Calculated properties

| Compound | Symmetry | Case | Method | Result |
|---|---|---|---|---|
| PdPtSi | F-43m, No. 216 | Ge on the Si site (GeSi), 1 of 8 replaced | PET-OMat-S (machine-learned potential) | substitution energy E_sub 0.80 eV |
| B19 TiAu | Pmma | (110) surface, 7.3 Å film | PBEsol | surface energy γ 1.82 J/m² |